Crystal	Case	Functional	Remark	Areal density of contacts from the film's N to the electrode's Al [per nm²]	Shortest length of contacts from the film's N to the electrode's Al [Å]	Mean length of contacts from the film's N to the electrode's Al [Å]	Areal density of contacts from the film's Al to the electrode's Al [per nm²]	Shortest length of contacts from the film's Al to the electrode's Al [Å]	Mean length of contacts from the film's Al to the electrode's Al [Å]
a shorted capacitor of wurtzite Al0.86Sc0.14N (0001) between Al(111) electrodes	8 cation planes thick, ordered alloy with zigzag chains of the rarer cation, fcc Al strained to fit the film, abrupt single-domain model, at the interface that the polarization points away from	r2SCAN+rVV10	not checked against measurements; an electrode reconstructed	11.5	1.90	1.92	1.6	2.85	2.85